Compound & Symmetry & Functional & Remark & Net magnetic moment [μB/atom] \\
\hline
AlGe$_{7}$ & No. 215 & r2SCAN & - & 0.0 \\
Sr$_{3}$La$_{5}$Al$_{8}$O$_{24}$ & No. 221 & r2SCAN & the magnetic order is undecided & 0.1 \\
K2ZrO2(O2) & Pbcn & r2SCAN & - & 0.0 \\
Cs$_{2}$Ba$_{2}$TiNb$_{2}$O$_{10}$ & No. 63 & r2SCAN & - & 0.0 \\